Simulation summary

Compound; System; Method; Remark; IR intensity per cell with the field normal to the surface [km/mol]
OH-terminated α-cristobalite SiO2(101) with 4.9 single Si-OH groups per nm²; "band of the O-H stretch of weakly hydrogen-bonded OH bonded to Si (the higher in wavenumber of 2 such; 2 modes per cell) at the reacting site before the step Ge-O-H* + HfCl4 → Ge-O-HfCl3* + HCl (earlier: GeCl4 binds at O-H and loses Cl as HCl, then H2O replaces the grafted group's Cl with OH, releasing HCl (three times)), cell covering 1.6 square nanometres"; r2SCAN+rVV10; not checked against measurements; 6.2